Calculated properties

## EuPdSb (Pnma)
DFT-r2SCAN results
Pd quadrupolar coupling magnitude: 59.2 MHz
highest zero-field quadrupole resonance frequency of the Pd nuclei: 17.2 MHz
principal EFG component V_zz at the Sb site: 9.18 ×10²¹ V/m²
Sb-site field-gradient asymmetry parameter: 0.37
Sb quadrupolar coupling magnitude: 121 MHz
highest zero-field quadrupole resonance frequency of the Sb nuclei: 35.2 MHz